Iodine on the tellurium site (I_Te) in ordered GaTe₀.₂₅Se₀.₅S₀.₂₅ in P3m1, trigonal (1 of 4 replaced) was studied in PBE+D3(BJ) (remark: doubtful: the k-mesh, or the interpolation on it, may be too coarse), where its mean distance from the doped site to its 3 nearest neighbours equals 2.770 Å.

Arsenic on the tellurium site (As_Te) (next to 3 Nb) in NbHfTe₄ in P6̄m2, hexagonal (dopant: As, 25%) was studied in rev-vdW-DF2, where its mean distance from the doped site to its 3 nearest neighbours equals 2.586 Å.